First-principles data

ZnInPSe (R3m) by AM05 (remark: doubtful: it includes the strain energy of another functional's geometry) → E_f -0.4 eV per atom
Cr2TiB4 (Immm) by MACE-MPA-0 (machine-learned potential) → compression modulus 290 GPa